Calculated properties

AgScSnS4 [Imma], (110) surface, ending in half a plane of Ag over 2 S, from the bulk band edges by DFT (r2SCAN) → ionization energy 5.8 eV
Cu3VSeS3 [R3m], (02-21) surface, ending in V over 2 S, from the bulk band edges by DFT (r2SCAN) → ionization energy 4.4 eV
C10H8N6Se2Zn (130) [Cmce, orthorhombic], H-terminated, with H (out of HSe), C (out of C4H2N), C, CH (out of C4H2N), H, N, HSe, C3HN (out of C4H2N), N, C, C2H2N (out of C4H2N), H, N, Zn, N and HSe beneath, from the bulk band edges by r²SCAN+rVV10 → ionization energy 5.6 eV
ScCrN2 [R-3m], (11-26) surface, ending in N over ScCr, from the bulk band edges by DFT (r2SCAN) → ionization energy 4.2 eV
BaP8 (010) [P-1, triclinic], P-terminated, with BaP2 beneath, from the bulk band edges by DFT (r2SCAN) → ionization energy 4.5 eV
Sr3NF3 (210) [Pm-3m, cubic], terminated by SrN (out of Sr2NF), with SrF (out of SrF2) and Sr2NF beneath, from the bulk band edges by DFT (r2SCAN) → ionization energy 2.1 eV
MgGa2TeO6 (100) [C2/c, monoclinic], Ga-terminated, with O beneath, from the bulk band edges by hybrid DFT (HSE06) → ionization energy 6.6 eV
cesium tetrachloroplatinate (110) [P4/mmm, tetragonal], terminated by a half-occupied layer of Cs, with Cl beneath, from the bulk band edges by hybrid DFT (HSE06) → ionization energy 5.2 eV
Ba2CaF6 (001) [Immm, orthorhombic], Ba-terminated, with 2 F beneath, from the bulk band edges by DFT (r2SCAN) → ionization energy 6.4 eV
selenium dioxide (001) [P2_12_12_1, orthorhombic], O-terminated, with Se beneath, from the bulk band edges by r²SCAN+rVV10 → ionization energy 8.2 eV
vanadium sesquioxide (011) [Iba2, orthorhombic], VO2-terminated, with V2O2 beneath, from the bulk band edges by hybrid DFT (HSE06) → ionization energy 5.1 eV
Ba3Al3P5 [R-3c], (10-11) surface, ending in Al over Al and P, from the bulk band edges by r²SCAN+rVV10 → ionization energy 4.8 eV
alpha-PbO2-type germanium dioxide (001) [Pbcn, orthorhombic], O-terminated, with Ge beneath, from the bulk band edges by DFT (r2SCAN) → ionization energy 8.1 eV
beta-chromium phosphate (112), O-terminated, with O beneath, from the bulk band edges by hybrid DFT (HSE06) → ionization energy 8.6 eV
Y3VO7 (011) [C222_1, orthorhombic], O-terminated, with O, O and 3 O beneath, from the bulk band edges by hybrid DFT (HSE06) → ionization energy 7.1 eV
Cu2CdSnTe3S (010) [Cm, monoclinic], CdSnTeS-terminated, with Cu beneath, from the bulk band edges by hybrid DFT (HSE06) → ionization energy 5.2 eV
skutterudite Rh2Ge3Se3 (11-20), Ge2Se2-terminated, with Rh4Ge2Se2 beneath, from the bulk band edges by hybrid DFT (HSE06) → ionization energy 4.9 eV
ordered CdTe0.8S0.2 (11-20) [R3m, rhombohedral], Cd5Te4S-terminated, with Cd5Te4S beneath, from the bulk band edges by hybrid DFT (HSE06) → ionization energy 5.7 eV
two-layer pseudowollastonite (calcium metasilicate), (11-1) surface, O-terminated, with SiO, O and Ca beneath, from the bulk band edges by hybrid DFT (HSE06) → ionization energy 8.1 eV
Sr2BiV3O11 (10-1) [P-1, triclinic], O-terminated, with O, O, SrO, SrVO, BiVO2 and V beneath, from the bulk band edges by DFT (r2SCAN) → ionization energy 7.0 eV
SrCd2As2 [P-3m1], (10-12) surface, ending in As over Cd, from the bulk band edges by r²SCAN+rVV10 → ionization energy 4.4 eV
ordered Mg0.5Cd0.5GeAs2 (001) [I-4, tetragonal], terminated by a half-occupied layer of As, with MgGe beneath, from the bulk band edges by hybrid DFT (HSE06) → ionization energy 5.4 eV
GaGeO3 [P-31m], (0001) surface, ending in Ge over 3 O, from the bulk band edges by DFT (r2SCAN) → ionization energy 6.5 eV
Ag2In2Te3S [C2], (20-1) surface, ending in Te over In, from the bulk band edges by hybrid DFT (HSE06) → ionization energy 5.6 eV
cotunnite-type calcium fluoride (100), F-terminated, with F and 2 Ca beneath, from the bulk band edges by DFT (r2SCAN) → ionization energy 8.8 eV; vs lab value: CaF2 (Fm-3m): ionisation energy = 11.96 eV (printed as work function, Fermi energy plus half the gap)
Mg6HfS8 (210) [Fm-3m, cubic], Mg4S4-terminated, with Mg2HfS4 beneath, from the bulk band edges by hybrid DFT (HSE06) → ionization energy 6.2 eV
MgCuP (001) [Pnma, orthorhombic], Mg-terminated, with P beneath, from the bulk band edges by DFT (r2SCAN) → ionization energy 3.3 eV
cubic double perovskite Sr2CrTaO6 (110), terminated by a half-occupied layer of O, with Sr2CrTaO2 beneath, from the bulk band edges by hybrid DFT (HSE06) → ionization energy 6.7 eV
pyrochlore bismuth platinate (100), terminated by a half-occupied layer of Bi2Pt2, with O beneath, from the bulk band edges by hybrid DFT (HSE06) → ionization energy 5.1 eV
CaMg3(CO3)4 [R32], (10-11) surface, ending in O over O and Mg, from the bulk band edges by hybrid DFT (HSE06) → ionization energy 8.1 eV
In2TeSe4 [I4/m], (101) surface, ending in Se over In, from the bulk band edges by hybrid DFT (HSE06) → ionization energy 6.2 eV
NaGe3P3 (010) [Pmc2_1, orthorhombic], NaP-terminated, with Ge beneath, from the bulk band edges by DFT (r2SCAN) → ionization energy 4.7 eV